First-principles data

Q: What does r²SCAN give for MgP₂TiS₆ [C2, monoclinic] (remark: not the ground state; doubtful: it includes the strain energy of another functional's geometry)?
A: The E_form is -0.86 eV per atom.